First-principles data

Calculations on LiMn(CO3)2 (#2) (at 300 K) with r2SCAN+U yield a median group velocity of heat-carrying phonons along the direction of highest thermal conductivity of 3.6 km s⁻¹ and a median relaxation time τ of the heat carriers in the direction of maximum thermal conductivity of 3.4 ps.